Compound, Space group, Case, Theory, Remark, Result, expt.
Cu₂Ti₃CrS₈, R-3m, "Te_S (next to 1 Cu and 3 Ti), 1 out of 16", SOGGA11, not the ground state, D(E) averaged from about 0.4 eV below to about 0.4 eV above EF 0.458 states/eV per atom; maximum spin magnetic moment on a single atom 2.717 μB, -
CaPdBN(100), P4/nmm, t_film = 13.1 Å, HISS, -, E_vac − E_CBM 2.9 eV, -
CaFe2Ni3, P6/mmm, "Hf substituting for Ca, 1 in 6", PET-OMat-S (machine-learned potential), -, substitution energy E_sub -0.4 eV, -
Cd₂Zn₃O₅, Imm2, "Cu_Zn (site 1 of 2), 1 out of 9", N12, -, total magnetization of the cell 1.002 μB; maximum spin magnetic moment on a single atom 0.522 μB, -
AlB2-type MoB₂, -, "Br_B, 1 out of 16", HSE06, -, D(E) averaged from about 0.4 eV below to about 0.4 eV above EF 0.303 states/eV per atom, -
Ti₅Nb₃C₄, Cm, "neutral v_Nb (site 2 of 2), periodic cell with 24 atoms", r2SCAN+rVV10, -, D(E) averaged from about 0.4 eV below to about 0.4 eV above EF 0.555 states/eV per atom, -
FePt4, R-3m, "(10-11) surface, 9.4 Å film", r²SCAN, -, work function Φ 5.3 eV, -
MoGe₂(0001), P6₂22, t_film = 9.0 Å, HSE06, -, theoretical electronic band gap 0.0 eV, "bulk MoGe2 (phase not stated): band gap = 0 eV (metallic, no gap)"
Mg₂CdZn₃S₆, Cm, "neutral v_S (next to 4 Zn), 24-atom supercell, referenced to the pure elements", PBEsol+D3, doubtful: it includes the strain energy of another functional's geometry, E_form 4.4 eV, -
CaPd₆In₆, Immm, -, PET-MAD-S 1.6 (machine-learned potential), -, E_f -0.6 eV/atom, -
Pt₂Au(110), I4/mmm, t_film = 5.9 Å, r2SCAN+SOC, -, work function Φ 5.6 eV, -
BaZnSe2, Pnma, "(001) surface, 15.2 Å film", HSE06, -, average nearest-neighbor distance 2.593 Å; z_max − z_min of the slab's atomic positions 14.13 Å; shortest interatomic distance 2.340 Å, -
Hf₄S₃Se₃Te₂, P1, "neutral v_S (site 3 of 3), 24-atom supercell, referenced to the pure elements", SevenNet-0 (machine-learned potential), doubtful: it includes the strain energy of another functional's geometry, E_form 3.3 eV, -
LiNbO3-type ZnSnO3, R3c, "Be substituting for Sn, 1 in 8", r²SCAN, -, cell parameter a 5.208 Å; cell length c 14.19 Å; mean dopant-site bond length (CN = 6) 2.258 Å; lattice volume change on a per-atom basis -1.186 %, -
Mo3W3Si2, R32, -, RPA@r2SCAN, -, E_f -0.2 eV/atom, -
SnPtO₄, -, 2D slab, HSE06, -, theoretical maximum gap around the Fermi energy 3.836 eV; theoretical energy of the lowest unoccupied state relative to the highest occupied state 3.836 eV, -
beta-Co(111), -, t_film = 10.0 Å, GGA-PBEsol, -, work function Φ 5.2 eV, "Co (fcc, Fm-3m): work function = 5 eV"
BiAsS₃(010), Pnma, t_film = 3.8 Å, HISS, -, theoretical min. direct gap 3.282 eV, -
W₂B, I4/mcm, "Se_B, 1 out of 8", SevenNet-0 (machine-learned potential), -, substitution energy E_sub 3.9 eV, -
MgYPt₂Si₂(11-20), P-3m1, t_film = 10.5 Å, GGA-PBEsol, -, work function Φ 4.3 eV, -
TaIrCo(10-10), P6₃/mmc, t_film = 3.7 Å, GGA-PBEsol, -, work function Φ 4.1 eV, -
IrPd2Sn4, -, "(10-11) film, about 11 Å thick (on the ordered crystal's own axes), with Ge for the outermost Sn", HSE06, -, D(E) averaged from about 0.2 eV below to about 0.2 eV above EF 0.313 states/eV per atom, -
La₂Ru₂SnSi, P4mm, -, r²SCAN, -, D(E) averaged from about 0.4 eV below to about 0.4 eV above EF 0.686 states/eV per atom; G_VRH 34.54 GPa; modulus of elasticity (Hill average) 89.21 GPa; single-crystal elastic constant C11 154.7 GPa; single-crystal elastic constant C12 67.53 GPa; single-crystal elastic constant C13 37.95 GPa, -
Hf₈Ru₂CoRh, I4/mmm, -, r²SCAN, -, density 13.57 g/cm^3; average nearest-neighbor distance 2.793 Å; cell parameter a 4.569 Å; cell length c 21.00 Å; average distance d_avg from Rh to the 8 nearest atoms 2.794 Å; average distance d_avg from Co to the 8 nearest atoms 2.794 Å, -